DFT results

stannite silver zinc tin sulfide; LDA; average volume per atom 21.6 Å^3/atom
Fe2P-type Pt₂Ge (P6̄2m); PBEsol; electronic DOS in a window of about ±0.4 eV centered on the Fermi energy 0.234 states/eV per atom
BeTe (beryllium telluride) (P3̄m1); rev-vdW-DF2; frequency of the lowest Γ-point optical mode (negative values denote imaginary frequencies) 37.76 cm-1; directionally averaged lattice thermal conductivity κL at 300 K 17.60 W/m·K; 300 K lattice thermal conductivity (LTC) transverse to the c axis 25.27 W/m·K; c-axis component of the lattice thermal conductivity tensor at 300 K 2.261 W/m·K; orientation-averaged phonon thermal conductivity at 300 K for isotopically pure material 18.90 W/m·K
LaCu4In2 (I4/mmm); vdW-DF2; formation energy -0.15 eV atom⁻¹
CaHf₂Pt₃ (P4/mmm); HSE06 (remark: doubtful: it includes the strain energy of another functional's geometry); formation energy -1.11 eV atom⁻¹
rhombohedral barium titanium oxide; PET-OMAD-S (machine-learned potential); Hill-averaged shear modulus GH 53.71 GPa; VRH Young's modulus 139.3 GPa; elastic modulus C11 252.7 GPa; elastic modulus C12 72.85 GPa; elastic modulus C13 36.87 GPa; elastic modulus C33 235.6 GPa [experiment: BaTiO3 (P4mm): shear modulus 37 GPa (298 K), Young's modulus 110 GPa (298 K, poled ceramic)]
Mg₃Hf₂TiIr₃Ga₃ (Imm2), +1.2% biaxial strain parallel to (001); HSE06; calculated band gap 1.47 eV
Ca3HgZn2Te6 (P3m1); PBEsol; hole conductivity effective mass (directional harmonic mean) 0.209 m0
ThTeF₂ (Pmmn), -2.4% uniaxial strain parallel to [001]; HSE06; a-axis lattice constant 4.213 Å; cell parameter along the b axis 5.849 Å; length of lattice vector c 6.229 Å; theoretical density 8.603 g/cm^3; average nearest-neighbor distance ⟨dNN⟩ 2.638 Å; minimum first-shell distance around Te 3.210 Å
InAl4Sb2P3 (Cm); PBEsol+D3(BJ); formation energy -0.22 eV atom⁻¹
Si5C2Ge3 (R3m), at 8 GPa; LDA; electronic DOS in a window of about ±0.2 eV centered on the Fermi energy 0.207 states/eV per atom
MoZrTa₂Si₂ (Fmm2); vdW-DF3-opt2; average volume per atom 16.3 Å^3/atom